DFT results

Compound	Symmetry	Case	Theory	Remark	net μ_spin per cell [μ_B]	Highest spin magnetic moment among all atomic sites [μ_B]
ScTeCl	-	Si replacing Sc (Si_Sc) in a sheet, doped with 25% silicon, biaxially strained in-plane by +1%	WC	doubtful: the moment doesn't fit the electron count, so bands are partly filled on this k-mesh	0.875	0.221
Mo2SSe3	P3m1, #156	neutral Mo vacancy (V_Mo) (next to 3 S and 3 Se), 24-atom supercell	PBE+D3(BJ)	doubtful	0.375	0.060